{"compound": "cubic Y2O3", "space_group": "Ia-3", "system": "v_O–v_Y center, charge -2, spin 1/2, on the Y site with 6 O at a mean 2.28 Å, about C1 symmetry, nucleus: Y with 5 O at 2.20 to 2.35 Å, with the most spin", "method": "HSE06 hybrid DFT", "remark": "hardly checked against measurements for such a metal; the orbital term is left out, and may be large; the isotropic part lacks core polarization", "smallest-magnitude principal component of A(⁸⁹Y) [MHz]": -92.4, "⁸⁹Y hyperfine A-tensor eigenvalue of second-largest magnitude [MHz]": -93.2, "⁸⁹Y hyperfine A-tensor eigenvalue of largest magnitude [MHz]": -109}